Computed values

According to r²SCAN, PdRh2MgSc4 (space group R-3m, No. 166) has an imaginary part of the dielectric constant due to interband transitions at 3 eV of 11 and an imaginary part of the dielectric constant due to interband transitions at 5 eV of 11.
At the r²SCAN level, ZnAuAg2 (space group I4/mmm, No. 139) shows an imaginary part of the dielectric constant due to interband transitions at 0.5 eV of 84, an imaginary part of the dielectric constant due to interband transitions at 0.75 eV of 54, an imaginary part of the dielectric constant due to interband transitions at 1 eV of 30, an imaginary part of the dielectric constant due to interband transitions at 1.25 eV of 14, an imaginary part of the dielectric constant due to interband transitions at 1.5 eV of 7.8 and an imaginary part of the dielectric constant due to interband transitions at 2 eV of 2.8.
At the r²SCAN level, GaAuZr2 (space group P4/mmm, No. 123) shows an imaginary part of the dielectric constant due to interband transitions at 0.5 eV of 81, an imaginary part of the dielectric constant due to interband transitions at 0.75 eV of 49, an imaginary part of the dielectric constant due to interband transitions at 1 eV of 26, an imaginary part of the dielectric constant due to interband transitions at 1.25 eV of 20, an imaginary part of the dielectric constant due to interband transitions at 1.5 eV of 16 and an imaginary part of the dielectric constant due to interband transitions at 2 eV of 13.
According to r²SCAN, FeCoNi2 (space group Cmmm) has an imaginary part of the dielectric constant due to interband transitions at 0.5 eV of 24, an imaginary part of the dielectric constant due to interband transitions at 0.75 eV of 29, an imaginary part of the dielectric constant due to interband transitions at 1 eV of 31, an imaginary part of the dielectric constant due to interband transitions at 1.25 eV of 29, an imaginary part of the dielectric constant due to interband transitions at 1.5 eV of 28 and an imaginary part of the dielectric constant due to interband transitions at 2 eV of 25.
According to r²SCAN, Sn4Rh3NiSr2 (space group P-4m2, No. 115) has an imaginary part of the dielectric constant due to interband transitions at 0.5 eV of 91, an imaginary part of the dielectric constant due to interband transitions at 0.75 eV of 51, an imaginary part of the dielectric constant due to interband transitions at 1 eV of 30, an imaginary part of the dielectric constant due to interband transitions at 1.25 eV of 22, an imaginary part of the dielectric constant due to interband transitions at 1.5 eV of 15 and an imaginary part of the dielectric constant due to interband transitions at 2 eV of 11.
According to r²SCAN, VMo3 (space group Fm-3m) has an imaginary part of the dielectric constant due to interband transitions at 0.5 eV of 53, an imaginary part of the dielectric constant due to interband transitions at 0.75 eV of 28, an imaginary part of the dielectric constant due to interband transitions at 1 eV of 41, an imaginary part of the dielectric constant due to interband transitions at 1.25 eV of 39, an imaginary part of the dielectric constant due to interband transitions at 1.5 eV of 35 and an imaginary part of the dielectric constant due to interband transitions at 2 eV of 28.
At the r²SCAN level, SnPd2Mg (space group Fm-3m, No. 225) shows an imaginary part of the dielectric constant due to interband transitions at 3 eV of 12 and an imaginary part of the dielectric constant due to interband transitions at 5 eV of 6.2.
At the r²SCAN level, Ni3CaAs2 (space group C2/m, No. 12) shows an imaginary part of the dielectric constant due to interband transitions at 3 eV of 8.5 and an imaginary part of the dielectric constant due to interband transitions at 5 eV of 6.5.
At the r²SCAN level, ordered Zr0.75Ti0.25Al2 (space group R3m, No. 160) shows an imaginary part of the dielectric constant due to interband transitions at 0.5 eV of 62, an imaginary part of the dielectric constant due to interband transitions at 0.75 eV of 45, an imaginary part of the dielectric constant due to interband transitions at 1 eV of 34, an imaginary part of the dielectric constant due to interband transitions at 1.25 eV of 32, an imaginary part of the dielectric constant due to interband transitions at 1.5 eV of 32 and an imaginary part of the dielectric constant due to interband transitions at 2 eV of 26.
At the r²SCAN level, Al2InLa8 (space group Immm, No. 71) shows an imaginary part of the dielectric constant due to interband transitions at 3 eV of 10 and an imaginary part of the dielectric constant due to interband transitions at 5 eV of 5.2.
At the r²SCAN level, AuLaBaSi3 (space group Fmmm, No. 69) shows an imaginary part of the dielectric constant due to interband transitions at 0.5 eV of 27, an imaginary part of the dielectric constant due to interband transitions at 0.75 eV of 16, an imaginary part of the dielectric constant due to interband transitions at 1 eV of 15, an imaginary part of the dielectric constant due to interband transitions at 1.25 eV of 16, an imaginary part of the dielectric constant due to interband transitions at 1.5 eV of 15 and an imaginary part of the dielectric constant due to interband transitions at 2 eV of 19.
According to r²SCAN, RhNi4La2Ge3 (space group P-4m2, No. 115) has an imaginary part of the dielectric constant due to interband transitions at 3 eV of 11 and an imaginary part of the dielectric constant due to interband transitions at 5 eV of 7.9.
At the r²SCAN level, Rh2Ni3Nb3 (space group Pmmm, No. 47) shows an imaginary part of the dielectric constant due to interband transitions at 3 eV of 21 and an imaginary part of the dielectric constant due to interband transitions at 5 eV of 11.
According to r²SCAN, Au3Mg5Sr (space group Cmcm, No. 63) has an imaginary part of the dielectric constant due to interband transitions at 3 eV of 5.2 and an imaginary part of the dielectric constant due to interband transitions at 5 eV of 3.6.
According to r²SCAN+rVV10, IrTh2I2 (space group C2/m, No. 12) has an imaginary part of the dielectric constant due to interband transitions at 0.5 eV of 14, an imaginary part of the dielectric constant due to interband transitions at 0.75 eV of 17, an imaginary part of the dielectric constant due to interband transitions at 1 eV of 9.4, an imaginary part of the dielectric constant due to interband transitions at 1.25 eV of 3.6, an imaginary part of the dielectric constant due to interband transitions at 1.5 eV of 4.9 and an imaginary part of the dielectric constant due to interband transitions at 2 eV of 4.4.
According to r²SCAN, Au4Na4Rb3 (space group Immm, No. 71) has an imaginary part of the dielectric constant due to interband transitions at 3 eV of 1.6 and an imaginary part of the dielectric constant due to interband transitions at 5 eV of 3.1.
At the r²SCAN level, NiLaBN (space group P4/nmm, No. 129) shows an imaginary part of the dielectric constant due to interband transitions at 3 eV of 8.9 and an imaginary part of the dielectric constant due to interband transitions at 5 eV of 4.8.
At the r²SCAN level, In2PdLa (space group Cmcm, No. 63) shows an imaginary part of the dielectric constant due to interband transitions at 0.5 eV of 48, an imaginary part of the dielectric constant due to interband transitions at 0.75 eV of 41, an imaginary part of the dielectric constant due to interband transitions at 1 eV of 27, an imaginary part of the dielectric constant due to interband transitions at 1.25 eV of 26, an imaginary part of the dielectric constant due to interband transitions at 1.5 eV of 26 and an imaginary part of the dielectric constant due to interband transitions at 2 eV of 24.
According to r²SCAN, Zn2AgMg5 (space group I4/mcm, No. 140) has an imaginary part of the dielectric constant due to interband transitions at 3 eV of 4.3 and an imaginary part of the dielectric constant due to interband transitions at 5 eV of 1.0.
At the r²SCAN level, FeMnCaP2 (space group I-4m2, No. 119) shows an imaginary part of the dielectric constant due to interband transitions at 3 eV of 10 and an imaginary part of the dielectric constant due to interband transitions at 5 eV of 8.6.
According to r²SCAN+rVV10, Sr4NTe2 (space group I4/mmm, No. 139) has an imaginary part of the dielectric constant due to interband transitions at 3 eV of 2.7 and an imaginary part of the dielectric constant due to interband transitions at 5 eV of 8.2.
According to r²SCAN, ordered Hf0.75Ti0.25Ir3 (space group P4/mmm, No. 123) has an imaginary part of the dielectric constant due to interband transitions at 3 eV of 21 and an imaginary part of the dielectric constant due to interband transitions at 5 eV of 14.
According to r²SCAN, RhZr2B6 (space group Pbam, No. 55) has an imaginary part of the dielectric constant due to interband transitions at 0.5 eV of 86, an imaginary part of the dielectric constant due to interband transitions at 0.75 eV of 51, an imaginary part of the dielectric constant due to interband transitions at 1 eV of 39, an imaginary part of the dielectric constant due to interband transitions at 1.25 eV of 28, an imaginary part of the dielectric constant due to interband transitions at 1.5 eV of 21 and an imaginary part of the dielectric constant due to interband transitions at 2 eV of 17.
According to r²SCAN+rVV10, Ag3SiTe4 (space group I-42m) has an imaginary part of the dielectric constant due to interband transitions at 0.5 eV of 20, an imaginary part of the dielectric constant due to interband transitions at 0.75 eV of 10, an imaginary part of the dielectric constant due to interband transitions at 1 eV of 4.6, an imaginary part of the dielectric constant due to interband transitions at 1.25 eV of 3.0, an imaginary part of the dielectric constant due to interband transitions at 1.5 eV of 1.2 and an imaginary part of the dielectric constant due to interband transitions at 2 eV of 4.2.
At the r²SCAN level, Am (space group Fm-3m, No. 225) shows an imaginary part of the dielectric constant due to interband transitions at 0.5 eV of 46, an imaginary part of the dielectric constant due to interband transitions at 0.75 eV of 43, an imaginary part of the dielectric constant due to interband transitions at 1 eV of 40, an imaginary part of the dielectric constant due to interband transitions at 1.25 eV of 33, an imaginary part of the dielectric constant due to interband transitions at 1.5 eV of 24 and an imaginary part of the dielectric constant due to interband transitions at 2 eV of 22.
According to r²SCAN, GaAuV4N2 (space group P-6m2, No. 187) has an imaginary part of the dielectric constant due to interband transitions at 0.5 eV of 71, an imaginary part of the dielectric constant due to interband transitions at 0.75 eV of 59, an imaginary part of the dielectric constant due to interband transitions at 1 eV of 42, an imaginary part of the dielectric constant due to interband transitions at 1.25 eV of 34, an imaginary part of the dielectric constant due to interband transitions at 1.5 eV of 31 and an imaginary part of the dielectric constant due to interband transitions at 2 eV of 27.
At the r²SCAN level, Rb (space group Fddd) shows an imaginary part of the dielectric constant due to interband transitions at 3 eV of 0.14 and an imaginary part of the dielectric constant due to interband transitions at 5 eV of 0.19.
At the r²SCAN level, Al3IrBa (space group Imma, No. 74) shows an imaginary part of the dielectric constant due to interband transitions at 0.5 eV of 19, an imaginary part of the dielectric constant due to interband transitions at 0.75 eV of 16, an imaginary part of the dielectric constant due to interband transitions at 1 eV of 17, an imaginary part of the dielectric constant due to interband transitions at 1.25 eV of 22, an imaginary part of the dielectric constant due to interband transitions at 1.5 eV of 18 and an imaginary part of the dielectric constant due to interband transitions at 2 eV of 18.
According to r²SCAN, Mg2Ca3 (space group Fdd2, No. 43) has an imaginary part of the dielectric constant due to interband transitions at 3 eV of 2.6 and an imaginary part of the dielectric constant due to interband transitions at 5 eV of 2.7.
According to r²SCAN, Ag4Mg4La5 (space group I4/m, No. 87) has an imaginary part of the dielectric constant due to interband transitions at 0.5 eV of 85, an imaginary part of the dielectric constant due to interband transitions at 0.75 eV of 62, an imaginary part of the dielectric constant due to interband transitions at 1 eV of 40, an imaginary part of the dielectric constant due to interband transitions at 1.25 eV of 30, an imaginary part of the dielectric constant due to interband transitions at 1.5 eV of 24 and an imaginary part of the dielectric constant due to interband transitions at 2 eV of 16.
At the r²SCAN level, Hf2Cu2Be15 (space group R-3m) shows an imaginary part of the dielectric constant due to interband transitions at 0.5 eV of 54, an imaginary part of the dielectric constant due to interband transitions at 0.75 eV of 45, an imaginary part of the dielectric constant due to interband transitions at 1 eV of 37, an imaginary part of the dielectric constant due to interband transitions at 1.25 eV of 30, an imaginary part of the dielectric constant due to interband transitions at 1.5 eV of 23 and an imaginary part of the dielectric constant due to interband transitions at 2 eV of 15.
At the r²SCAN level, PdNiScSi3 (space group I4/mmm, No. 139) shows an imaginary part of the dielectric constant due to interband transitions at 0.5 eV of 73, an imaginary part of the dielectric constant due to interband transitions at 0.75 eV of 33, an imaginary part of the dielectric constant due to interband transitions at 1 eV of 20, an imaginary part of the dielectric constant due to interband transitions at 1.25 eV of 22, an imaginary part of the dielectric constant due to interband transitions at 1.5 eV of 22 and an imaginary part of the dielectric constant due to interband transitions at 2 eV of 20.